Simulation summary

HSE06 (partly with r²SCAN force constants) + T-matrix and Boltzmann transport run on ZnInGaO4 (indium gallium zinc oxide) in R3m, #160, point defect Li_In, ordered structure, charge state -2, phonon-carrier scattering neglected, defect concentration 1×10²⁰ cm⁻³, directionally averaged (remark: the same calculation in r2SCAN missed its lab check on dopants that give free carriers; the defect's scattering is probably a little low; the real, disordered material conducts heat much less well; probably a little high, from the phonon mesh; rough, as an atom is too loosely held to be harmonic) finished: lattice thermal conductivity reduction at room temperature = 23 %, defect contribution to the thermal resistivity at room temperature = 12 m K/kW